iridium dioxide [#136], bound P–vacancy pair, with the vacancy on the O site,, P next to 3 Ir and 1 O
functional: RPBE on rescaled r2SCAN geometries
remark: not checked against measurements
binding energy E_b between the vacancy and the P interstitial (zero-point vibrations omitted, positive if binding is favourable): 2.74 eV
trapping energy of interstitial phosphorus at the vacancy (positive if trapping is favourable, including r2SCAN zero-point energy): 2.77 eV

tantalum disilicide [#180], bound P–vacancy pair, with the vacancy on the Ta site,, P next to 7 Si and 2 Ta
functional: r2SCAN+rVV10 on rescaled r2SCAN geometries
remark: not checked against measurements
binding energy E_b between the vacancy and the P interstitial (zero-point vibrations omitted, positive if binding is favourable): 2.93 eV
trapping energy of interstitial phosphorus at the vacancy (positive if trapping is favourable, including r2SCAN zero-point energy): 2.96 eV

dinickel silicide [#62], bound P–vacancy pair, with the vacancy on the Si site,, P next to 9 Ni
functional: PBEsol on rescaled r2SCAN geometries
remark: not checked against measurements; the lowest interstitial has a host atom off its site, which may take a high barrier to reach; in the undisturbed crystal it would dissolve less, bind to vacancies more strongly and perhaps move faster
binding energy E_b between the vacancy and the P interstitial (zero-point vibrations omitted, positive if binding is favourable): 5.07 eV
trapping energy of interstitial phosphorus at the vacancy (positive if trapping is favourable, including r2SCAN zero-point energy): 5.08 eV

ZrN [Fm-3m], P trapped at a vacancy of Zr, P next to 1 N
functional: RPBE on rescaled r2SCAN geometries
remark: not checked against measurements
binding energy E_b between the vacancy and the P interstitial (zero-point vibrations omitted, positive if binding is favourable): 2.41 eV
trapping energy of interstitial phosphorus at the vacancy (positive if trapping is favourable, including r2SCAN zero-point energy): 2.44 eV